compound; space group; method; remark; result
hexagonal Li3P; P63/mmc, hexagonal; LDA; -; hole effective mass (harmonic mean over directions) 0.667 m₀
Ba2SF2; P-3m1, trigonal; WC; doubtful; hole effective mass (harmonic mean over directions) 2.433 m₀
KInW2O8; P-3m1, trigonal; rMS-RPBEl; doubtful; hole effective mass (harmonic mean over directions) 3.039 m₀
Sr4SbCl5; Immm, orthorhombic; PBEsol; -; "hole effective mass (harmonic mean over directions) 0.488 m₀; G_VRH 14.97 GPa; polycrystalline Young's modulus (Hill) 38.42 GPa; Poisson's ratio ν_H in the Hill approximation 0.283; isotropic aggregate V_P 3.803 km s⁻¹"
ZnCd3C4N8; R-3m, rhombohedral; PBEsol; -; "hole effective mass (harmonic mean over directions) 0.702 m₀; G_VRH 25.67 GPa; polycrystalline Young's modulus (Hill) 71.11 GPa; elastic tensor component C11 128.0 GPa; elastic tensor component C12 63.39 GPa; elastic tensor component C13 81.74 GPa"
Si2AsN3; P21; PBEsol; -; hole effective mass (harmonic mean over directions) 0.768 m₀
CsRbLi4Br6; C2/m, monoclinic; PBEsol+D3(BJ); -; hole effective mass (harmonic mean over directions) 0.858 m₀
MgGeZn2O4; Pmm2, orthorhombic; rVV10; -; hole effective mass (harmonic mean over directions) 1.569 m₀
Mo4TeSSe6; Cm, monoclinic; r2SCAN+D3(BJ); -; "hole effective mass (harmonic mean over directions) 0.947 m₀; Γ-point frequency of the computational cell's topmost phonon branch 409.4 1/cm; energy of mixing ΔE_mix (reference states: Mo2SSe3 and Mo2TeSe3, both in space group C2/m) 2.476 meV/atom"
KAg2PO3S; Cm, monoclinic; r²SCAN; -; hole effective mass (harmonic mean over directions) 1.574 m₀
Na3LuBrCl5; P1; PBEsol; -; "hole effective mass (harmonic mean over directions) 1.953 m₀; G_VRH 9.54 GPa; polycrystalline Young's modulus (Hill) 24.90 GPa; Poisson's ratio ν_H in the Hill approximation 0.305; isotropic aggregate V_P 3.286 km s⁻¹"
NaAgPbSnCl6; R3; r2SCAN+SOC; -; "hole effective mass (harmonic mean over directions) 3.452 m₀; energy of mixing ΔE_mix (reference states: Na2PbSnCl6 and Ag2PbSnCl6, both in space group R3) 3.479 meV/atom"